crystal  symmetry  theory  density of states within about 0.4 eV of the Fermi level [states/eV per atom]  shear modulus (Hill average) [GPa]  Young's modulus (Hill average) [GPa]  elastic constant C11 [GPa]  elastic constant C12 [GPa]  elastic constant C13 [GPa]
Y2RuIn3  P63/mmc, no. 194  PBEsol  0.582  49.24  125.8  141.0  73.92  57.20